Simulation summary

V$_3$PbC (#63) was studied in OFR2, where its volume per atom equals 14.1 Å^3/atom.
Within HSE, scheelite-type CaMoO4 (I41/a) (remark: doubtful) is found to have a directionally averaged hole effective mass (harmonic mean) of 2.029 m_0.
Within r²SCAN, Nb$_2$SeS (#8) (-2% equibiaxial strain in (001)) is found to have a longest center-to-vertex distance in the Se coordination polyhedron of 2.687 Å and an ε$_⊥$ (normal to the (001) plane) of 1.717 %.
Within SCAN, Ga2AlB2N5 (R3m) is found to have a calculated band gap of 3.30 eV.
Within B1WC, BaAg$_2$GeS$_3$Se (#4) is found to have a calculated band gap of 1.52 eV.
Rb$_2$CaMgAs$_2$ (#115) was studied in vdW-DF3-opt2, where its calculated E$_g$^dir equals 1.154 eV.
Within r2SCAN+D3(BJ)-ATM, C$_8$H$_{18}$N$_2$S$_4$ (#12) is found to have a volume per atom of 10.8 Å^3/atom.
Mg$_4$AlSe$_5$ (#139) was studied in PET-OMAD-S (machine-learned potential), where its incompressibility equals 61 GPa.
Within HSE, Ta$_3$Co$_2$ (#139) (remark: doubtful: it includes the strain energy of another functional's geometry) is found to have an enthalpy of formation of 0.24 eV atom⁻¹.
NaBaCdBi (#216) was studied in LAK, where its directionally averaged hole effective mass (harmonic mean) equals 1.050 m_0.
Within LDA (VWN), InSeBr (#156) (remark: doubtful: it includes the strain energy of another functional's geometry) is found to have a total energy with respect to the P63mc structure of -0.84 meV per atom.
TaNb$_2$Cr$_2$N$_5$ (#44) (at 10 GPa) was studied in PET-OMat-S (machine-learned potential), where its volume per atom equals 9.8 Å^3/atom.
Pt$_3$AuSi$_6$ (#166) was studied in BEEF-vdW, where its calculated band gap equals 0.00 eV.
Within PET-OMat-S (machine-learned potential), rhombohedral Lu$_6$MoO$_{12}$ is found to have an elastic stiffness coefficient c$_{44}$ of 80.58 GPa, a ν (Hill average) of 0.299, a longitudinal acoustic velocity (polycrystalline average) of 5.201 km s⁻¹, a transverse sound velocity v$_t$ of the polycrystalline aggregate of 2.785 km s⁻¹ and an elastic Debye temperature θ$_D$ of 395.8 K.
Within HISS, TaCo$_2$ (#227) (at 6 GPa) is found to have a magnetic moment of 0.70 Bohr magnetons per atom.
Within WC, RuAl$_2$ (#139) (-1% [110] uniaxial strain) is found to have an E$_{strain}$ of 1.344 meV per atom and a σ$_{uniaxial}$ (tensile > 0) of -3.106 GPa.
Within HSE03, pyrite-type MgSe2 (Pa-3) is found to have a calculated E$_g$^dir of 2.629 eV.
Within rev-vdW-DF2, Mn2CN2O2 (C2/m) is found to have a volume per atom of 10.2 Å^3/atom.
Within SevenNet-l3i5 (machine-learned potential), Ti2Pt6B (Fm-3m) is found to have an enthalpy of formation of -0.65 eV atom⁻¹.
Rb$_2$AgHoF$_6$ (#87) was studied in SevenNet-l3i5 (machine-learned potential), where its enthalpy of formation equals -3.02 eV atom⁻¹.
Within r2SCAN+D3(BJ), C$_2$H$_{12}$Ga$_2$N$_2$ (#14) (at 8 GPa) (remark: without LO-TO splitting) is found to have a highest phonon wavenumber at q = 0 (without LO–TO splitting) of 3401 cm-1.
Within HSE, Sr$_2$CoAl (#160) is found to have an elastic Debye temperature θ$_D$ of 145.5 K.
Within HSE, Hg3Zn2S5 (I-4m2) (-0.5% uniaxial strain along [001]) is found to have a volume per atom of 23.4 Å^3/atom.
Within PET-OMat-S (machine-learned potential), MnFe8Pt2Ni (Pmm2) (remark: without LO-TO splitting) is found to have a highest phonon wavenumber at q = 0 (without LO–TO splitting) of 260 cm-1.
Fe9Co2Pt (P4/mmm) was studied in SevenNet-0 (machine-learned potential) (remark: doubtful: it relaxed to a cell whose proportions differ from the given one's by over 8%), where its shear modulus (VRH average) equals 41.58 GPa, its VRH-averaged elastic modulus E equals 117.9 GPa, its elastic stiffness coefficient c$_{11}$ equals 308.1 GPa, its elastic stiffness coefficient c$_{12}$ equals 165.9 GPa, its elastic stiffness coefficient c$_{13}$ equals 243.6 GPa and its elastic stiffness coefficient c$_{33}$ equals 272.3 GPa.
MgAl$_2$ZrO$_6$ (#164) was studied in rigid-ion Morse (force field), where its elastic stiffness coefficient c$_{44}$ equals 103.5 GPa, its ν (Hill average) equals 0.344, its longitudinal acoustic velocity (polycrystalline average) equals 8.224 km s⁻¹, its transverse sound velocity v$_t$ of the polycrystalline aggregate equals 4.006 km s⁻¹ and its elastic Debye temperature θ$_D$ equals 609.5 K.
Al4SbSe3 (I4/mmm) was studied in r2SCAN+SOC, where its density of states within about 0.2 eV of the Fermi energy equals 0.345 states/eV per atom.
Within B3PW91, Ba$_2$CuAgSb$_2$ (#187) (+2% strain along the [11-20] axis, no transverse cell relaxation) is found to have a calculated E$_g$^dir of 1.270 eV.
Ga$_5$AlP$_5$As (#156) was studied in GGA-PBEsol, where its enthalpy of formation equals -0.40 eV atom⁻¹.
Hf$_3$Fe$_4$Al (#166) was studied in PET-OMat-S (machine-learned potential), where its shear modulus (VRH average) equals 86.51 GPa, its VRH-averaged elastic modulus E equals 221.6 GPa, its elastic stiffness coefficient c$_{11}$ equals 279.6 GPa, its elastic stiffness coefficient c$_{12}$ equals 107.5 GPa, its elastic stiffness coefficient c$_{13}$ equals 120.4 GPa and its elastic stiffness coefficient c$_{33}$ equals 261.6 GPa.
Within r²SCAN, Ru$_3$Mo$_4$ (#139) (same cell size and shape as W$_3$Mo$_4$) is found to have an elastic stiffness coefficient c$_{33}$ of 228.4 GPa, an elastic stiffness coefficient c$_{44}$ of 70.38 GPa, a ν (Hill average) of 0.370, a longitudinal acoustic velocity (polycrystalline average) of 5.201 km s⁻¹, a transverse sound velocity v$_t$ of the polycrystalline aggregate of 2.363 km s⁻¹ and an elastic Debye temperature θ$_D$ of 316.4 K.
Within GGA-PBEsol, Ag$_2$AlGaSe$_4$ (#82) ((001)-plane biaxial strain: +1.6%, cell clamped out of plane) is found to have a m$_e$* of 0.08 m_0.